DFT results

compound, symmetry, method, result
KBaPdH3, "P63/mmc, No. 194", r2SCAN + spin-orbit coupling, valence-band spin splitting 0.00 meV; valence-band spin-splitting constant 0.00 eV Å; conduction-electron spin splitting 0.00 meV; spin-splitting parameter α of the conduction band 0.00 eV Å
La2PdSe3, Pnma, r2SCAN + spin-orbit coupling, valence-band spin splitting 0.00 meV; valence-band spin-splitting constant 0.00 eV Å; conduction-electron spin splitting 0.00 meV; spin-splitting parameter α of the conduction band 0.00 eV Å
KNaIn2Cl8, "I-4, No. 82", r2SCAN + spin-orbit coupling, valence-band spin splitting 0.00 meV; conduction-electron spin splitting 0.00 meV
Bi2InO4F, C2/m, r2SCAN + spin-orbit coupling, valence-band spin splitting 0.00 meV; valence-band spin-splitting constant 0.00 eV Å; conduction-electron spin splitting 0.00 meV; spin-splitting parameter α of the conduction band 0.00 eV Å
CsRbK2I4, P2/m, r2SCAN + spin-orbit coupling, valence-band spin splitting 0.00 meV; valence-band spin-splitting constant 0.00 eV Å; conduction-electron spin splitting 0.00 meV; spin-splitting parameter α of the conduction band 0.00 eV Å
KBeH3, "P21/c, No. 14", r2SCAN + spin-orbit coupling, valence-band spin splitting 0.00 meV; valence-band spin-splitting constant 0.00 eV Å; conduction-electron spin splitting 0.00 meV; spin-splitting parameter α of the conduction band 0.00 eV Å
Ba2CaGa2O6, I4/mmm, r2SCAN + spin-orbit coupling, valence-band spin splitting 0.00 meV; valence-band spin-splitting constant 0.00 eV Å; conduction-electron spin splitting 0.00 meV; spin-splitting parameter α of the conduction band 0.00 eV Å
B2 rubidium iodide, -, r2SCAN + spin-orbit coupling, valence-band spin splitting 0.00 meV; valence-band spin-splitting constant 0.00 eV Å; conduction-electron spin splitting 0.00 meV; spin-splitting parameter α of the conduction band 0.00 eV Å
RbCd2F5, Immm, r2SCAN + spin-orbit coupling, valence-band spin splitting 0.00 meV; valence-band spin-splitting constant 0.00 eV Å; conduction-electron spin splitting 0.00 meV; spin-splitting parameter α of the conduction band 0.00 eV Å
Cu2CdSiS4, "I-42m, No. 121", r2SCAN + spin-orbit coupling, valence-band spin splitting 0.00 meV; valence-band spin-splitting constant 0.10 eV Å; conduction-electron spin splitting 0.00 meV
Li3RaP2, "C2/m, No. 12", r2SCAN + spin-orbit coupling, valence-band spin splitting 0.00 meV; valence-band spin-splitting constant 0.00 eV Å; conduction-electron spin splitting 0.00 meV; spin-splitting parameter α of the conduction band 0.00 eV Å
orthorhombic perovskite sodium magnesium hydride, -, r2SCAN + spin-orbit coupling, valence-band spin splitting 0.00 meV; valence-band spin-splitting constant 0.00 eV Å; conduction-electron spin splitting 0.00 meV; spin-splitting parameter α of the conduction band 0.00 eV Å
Na2AgSb, "Cmcm, No. 63", r2SCAN + spin-orbit coupling, valence-band spin splitting 0.00 meV; valence-band spin-splitting constant 0.00 eV Å; conduction-electron spin splitting 0.00 meV; spin-splitting parameter α of the conduction band 0.00 eV Å
Na2YMoO4(PO4), Ibca, r2SCAN + spin-orbit coupling, valence-band spin splitting 0.00 meV; valence-band spin-splitting constant 0.00 eV Å; conduction-electron spin splitting 0.00 meV; spin-splitting parameter α of the conduction band 0.00 eV Å
Sr2ZrF8, "I-42m, No. 121", r2SCAN + spin-orbit coupling, valence-band spin splitting 5 meV; conduction-electron spin splitting 0.00 meV
BiSbS3, C2/m, r2SCAN + spin-orbit coupling, valence-band spin splitting 0.00 meV; valence-band spin-splitting constant 0.00 eV Å; conduction-electron spin splitting 0.00 meV; spin-splitting parameter α of the conduction band 0.00 eV Å
KPbSCl, "R3m, No. 160", r2SCAN + spin-orbit coupling, valence-band spin splitting 22 meV; conduction-electron spin splitting 72 meV; spin-splitting parameter α of the conduction band 0.87 eV Å
CaCrO4·H2O, "Pbca, No. 61", r2SCAN + spin-orbit coupling, valence-band spin splitting 0.00 meV; valence-band spin-splitting constant 0.00 eV Å; conduction-electron spin splitting 0.00 meV; spin-splitting parameter α of the conduction band 0.00 eV Å
KSbS2, "C2/c, No. 15", r2SCAN + spin-orbit coupling, valence-band spin splitting 0.00 meV; valence-band spin-splitting constant 0.00 eV Å; conduction-electron spin splitting 0.00 meV; spin-splitting parameter α of the conduction band 0.00 eV Å
Lu2PoO2, "I4/mmm, No. 139", r2SCAN + spin-orbit coupling, valence-band spin splitting 0.00 meV; valence-band spin-splitting constant 0.00 eV Å; conduction-electron spin splitting 0.00 meV; spin-splitting parameter α of the conduction band 0.00 eV Å
Y3MgAlS7, "P63, No. 173", r2SCAN + spin-orbit coupling, valence-band spin splitting 5 meV; valence-band spin-splitting constant 0.12 eV Å; conduction-electron spin splitting 13 meV
KCdB3O6, "C2/c, No. 15", r2SCAN + spin-orbit coupling, valence-band spin splitting 0.00 meV; valence-band spin-splitting constant 0.00 eV Å; conduction-electron spin splitting 0.00 meV; spin-splitting parameter α of the conduction band 0.00 eV Å
Na4CdTeO6, "C2, No. 5", r2SCAN + spin-orbit coupling, valence-band spin splitting 12 meV; conduction-electron spin splitting 0.00 meV
YTeF, "P4/nmm, No. 129", r2SCAN + spin-orbit coupling, valence-band spin splitting 0.00 meV; valence-band spin-splitting constant 0.00 eV Å; conduction-electron spin splitting 0.00 meV; spin-splitting parameter α of the conduction band 0.00 eV Å
C6H2O2F4, "P21/c, No. 14", r2SCAN + spin-orbit coupling, valence-band spin splitting 0.00 meV; valence-band spin-splitting constant 0.00 eV Å; conduction-electron spin splitting 0.00 meV; spin-splitting parameter α of the conduction band 0.00 eV Å
LaYCo2O6, "Pmc21, No. 26", r2SCAN + spin-orbit coupling, valence-band spin splitting 0.00 meV; conduction-electron spin splitting 2 meV
CsBaSbF6, "P3, No. 143", r2SCAN + spin-orbit coupling, valence-band spin splitting 2 meV; conduction-electron spin splitting 60 meV; spin-splitting parameter α of the conduction band 0.24 eV Å
BiBS3O12, "C2/c, No. 15", r2SCAN + spin-orbit coupling, valence-band spin splitting 0.00 meV; valence-band spin-splitting constant 0.00 eV Å; conduction-electron spin splitting 0.00 meV; spin-splitting parameter α of the conduction band 0.00 eV Å
LiMgCl3, C2/m, r2SCAN + spin-orbit coupling, valence-band spin splitting 0.00 meV; valence-band spin-splitting constant 0.00 eV Å; conduction-electron spin splitting 0.00 meV; spin-splitting parameter α of the conduction band 0.00 eV Å
Sr2Ca3P4, "P21/c, No. 14", r2SCAN + spin-orbit coupling, valence-band spin splitting 0.00 meV; valence-band spin-splitting constant 0.00 eV Å; conduction-electron spin splitting 0.00 meV; spin-splitting parameter α of the conduction band 0.00 eV Å
RaMg2(AsO4)2, "R-3, No. 148", r2SCAN + spin-orbit coupling, valence-band spin splitting 0.00 meV; valence-band spin-splitting constant 0.00 eV Å; conduction-electron spin splitting 0.00 meV; spin-splitting parameter α of the conduction band 0.00 eV Å
Mg3In2F8, "C2/m, No. 12", r2SCAN + spin-orbit coupling, valence-band spin splitting 0.00 meV; valence-band spin-splitting constant 0.00 eV Å; conduction-electron spin splitting 0.00 meV; spin-splitting parameter α of the conduction band 0.00 eV Å